Calculations on Ca2AsI (R-3m) with r2SCAN yield a mean electron mass of 0.45 electron masses.
With PBEsol, we obtain for YPdSi3 (I4mm) a logarithmic mean energy of the phonons that couple of 15.4 meV, a London penetration depth without defects of 50 nm, a coherence length without defects of 138 nm, a spread of the superconducting gap over the Fermi surface of 54 % and a product of λ and the phonons' mean square energy of 338 meV².
With PBEsol, fully quasi-harmonic, we obtain for Zr3NiO (Cmcm) a mean linear thermal expansion at 300 K in the full quasi-harmonic approximation by PBEsol of 8.4 10⁻⁶/K.
Calculations on CaW2Al4 (I4/mmm) with r2SCAN yield a density of 7.08 g/cm³ and a states at Fermi level of 0.52 per eV per atom.